DFT results

1. α-cristobalite SiO$_{2}$(101) with 4.9 single silanols per nm², after adding 2.5 HF per nm², one impact of a neutral 25 eV Ar atom, perpendicular impact, aimed 1.30 Å laterally from an O atom lying 1.1 Å beneath the top and 0.26 Å from a Si atom 2.1 Å beneath the top, 0 K slab: r²SCAN molecular dynamics (remark: one trajectory, not a mean) max. recoil energy (target O atoms) 4.36 eV, max. recoil energy (target H atoms) 0.18 eV, max. recoil energy (target F atoms) 0.76 eV